Simulation summary

| crystal | system | method | remark | result |
|---|---|---|---|---|
| Ti–N bond-breaking step in wet etching of surface-oxidized titanium nitride by aqueous H2O2 (Ti(OH)3-NHTi(OH)3 cluster, no O–O scission) | with 3 extra explicit water molecules and 1 M etchant, route where the new group first attaches to the metal | PBE0-D3(BJ)/SMD//B3LYP-D4 | this method missed its lab check; the change with temperature is unreliable; the metal has fewer neighbors than in many solids, so may react far more easily than its film; the metal may hold too few waters; ωB97M-V's barriers on metals are below measured ones; forms with a further bridge, which can be much lower, were left out | log₁₀(k_TST/s⁻¹) per bond (80 °C, [etchant] = 1 M) 7.6 |
| the aqueous cleavage of the Si-O bond of Si(OH)3-OSiH3 (a cluster model of SiO2) by HF2⁻ | 1 further explicit water, etchant at 1 mol/L, associative path | PBE0-D3(BJ)/SMD//B3LYP-D4 | this method missed its lab check; the change with temperature is unreliable; with so few waters the separated reactants lie too high, so the etchant seems too reactive | log₁₀(k_TST/s⁻¹) per bond (80 °C, [etchant] = 1 M) 4.8 |
| reaction [Al(OH)3–OSi(OH)3]⁻(aq) + HCl(aq) (Al–O cleavage, Al silicate cluster model) | reactants plus 3 explicit H2O, preformed etchant complex conc. 1 M, incoming group attaches to the metal first | LC-ωPBE-D3(BJ)/SMD//B3LYP-D4 | this method missed its lab check; the change with temperature is unreliable; the metal has fewer neighbors than in many solids, so may react far more easily than its film; the metal may hold too few waters; ωB97M-V's barriers on metals are below measured ones; forms with a further bridge, which can be much lower, were left out | decadic logarithm of the Eyring–Polanyi rate per bond in s⁻¹ at 80 °C with the pre-formed etchant complex at 1 mol dm⁻³ 5.3 |
| wet-etch reaction in which aqueous H3PO4 cleaves the Si-O bond of Si(OH)3-OPO(OH)2 (a molecular model of phosphosilicate glass) | 3 added explicit waters, c(etchant) = 1 mol/L, along the associative path | PBE0-D3(BJ)/SMD//B3LYP-D4 | this method missed its lab check; the change with temperature is unreliable | log₁₀(k_TST/s⁻¹) per bond (80 °C, [etchant] = 1 M) 7.5; log₁₀(k_TST/s⁻¹) per bond (160 °C, [etchant] = 1 M) 7.2 |
| cleavage of the In–O bond by aqueous HF2⁻ in the In(OH)2(H2O)-OIn(OH)2(H2O) cluster model of In2O3 | with 3 extra explicit water molecules and 1 M etchant, route where the new group first attaches to the metal | ωB97M-V/C-PCM//B3LYP-D4 | this method missed its lab check; the change with temperature is unreliable; the metal has fewer neighbors than in many solids, so may react far more easily than its film; the metal may hold too few waters; ωB97M-V's barriers on metals are below measured ones; forms with a further bridge, which can be much lower, were left out | log₁₀(k_TST/s⁻¹) per bond (80 °C, [etchant] = 1 M) 6.6 |
| aqueous GeCl2(OH)-OGeH3 + HCl reaction (Ge–O cleavage, GeO2 cluster model) | with 3 extra water molecules treated explicitly, 1 mol L⁻¹ preassembled etchant, via an associative pathway | r²SCAN-D4/SMD//B3LYP-D4 | this method missed its lab check; the change with temperature is unreliable | decadic logarithm of the Eyring–Polanyi rate per bond in s⁻¹ at 80 °C with the pre-formed etchant complex at 1 mol dm⁻³ 4.6 |
| Si-O acid hydrolysis in Si(OH)3-OPO(OH)2 (cluster model of PSG, etchant: H3O⁺, solvent: water) | 3 added explicit waters, c(etchant) = 1 mol/L, along the associative path | LC-ωPBE-D3(BJ)/SMD//B3LYP-D4 | this method missed its lab check; the change with temperature is unreliable; probably too high, as the hydronium must stay beside the bond | log₁₀(k_TST/s⁻¹) per bond (80 °C, [etchant] = 1 M) 2.6; log₁₀(k_TST/s⁻¹) per bond (160 °C, [etchant] = 1 M) 2.4 |
| aqueous cleavage of the Si-N bond of Si(OH)3-NHSiH3 (a cluster model of silicon nitride) by HO2⁻ (keeping its O-O bond) | 3 added explicit waters, c(etchant) = 1 mol/L, along the associative path | LC-ωPBE-D3(BJ)/SMD//B3LYP-D4 | this method missed its lab check; the change with temperature is unreliable; ωB97M-V's Si-N barriers are far below those from measured etch rates | log₁₀(k_TST/s⁻¹) per bond (80 °C, [etchant] = 1 M) 4.9 |